{"formula": "Al₂Mg₂₅O₂₈", "sg": "C2/m", "xc": "HSEsol", "density [g/cm³]": 3.68, "energy above competing phases [meV/atom]": 47}
{"formula": "BaAc2O4", "sg": "R-3m", "case": "(01-12) surface", "xc": "r²SCAN+rVV10", "surface energy [J/m2]": 0.93}
{"formula": "La4Hf3O12", "sg": "P-1", "xc": "HSE06", "calculated least direct gap [eV]": 5.82, "calculated band gap with spin-orbit coupling [eV]": 5.65, "density [g/cm³]": 7.59, "energy above competing phases [meV/atom]": 51}
{"formula": "V₂Ac₂LaN₆", "sg": "P4/nmm", "xc": "r2SCAN", "density [g/cm³]": 8.04, "energy above competing phases [meV/atom]": 2, "cohesive energy [eV/atom]": 5.91, "states at Fermi level [per eV per atom]": 0.22}
{"formula": "AgMg2GaSe4", "sg": "I-42m", "xc": "r²SCAN+rVV10", "magnetic moment [μB/atom]": 0.00}
{"formula": "HfTa2P", "sg": "Cmcm", "xc": "r2SCAN", "formation energy [eV/atom]": -0.80}
{"formula": "WMoO6", "sg": "P21/c", "xc": "r2SCAN", "shear modulus [GPa]": 47, "Young's modulus [GPa]": 99}
{"formula": "Hf₄SrN₆", "sg": "Cmcm", "xc": "r²SCAN+rVV10", "formation energy [eV/atom]": -1.90}